Simulation summary

Q: What does BEEF-vdW on rev-vdW-DF2 geometries give for an ordered monolayer of the amine C4H11N (R-NH2 → RNH2*, R = butyl) on bare Cu(111) (4.55 molecules per nm², 1 per cell) (remark: this kind of calculation missed its lab check; such changes were mostly too negative)?
A: The work function change upon coating is -2.72 eV.

Q: What does r²SCAN+rVV10 on rev-vdW-DF2 geometries give for an ordered monolayer of the phosphonic acid C8H19O3P (R-PO(OH)2 → RPO3* + H2, R = octyl) on pristine W(110) (surface density 4.04 molecules per nm², 2 in each cell) (remark: this kind of calculation missed its lab check; such changes were mostly too negative)?
A: The work function change upon coating is -1.73 eV.

Task: estimate the optB88-vdW on rev-vdW-DF2 geometries result for an ordered monolayer of the carboxylic acid C7H6O2 (R-COOH → RCOO* + ½ H2, R = phenyl) on pristine Co(0001) (surface density 4.76 molecules per nm², 2 in each cell) (remark: this kind of calculation missed its lab check; such changes were mostly too negative; noisy by about 0.05 eV).
Answer: work function change upon coating -1.71 eV

Q: What does r²SCAN+rVV10 on rev-vdW-DF2 geometries give for an ordered monolayer of the thiol C8H18S (R-SH → RS* + H*, R = octyl, H* on a surface anion) on bare monoclinic HfO2(001) (3.79 molecules per nm², 1 per cell) (remark: this kind of calculation missed its lab check; such changes were mostly too negative)?
A: The coating-induced work function change Δφ from the vacuum level shift under flat-band conditions is -1.19 eV.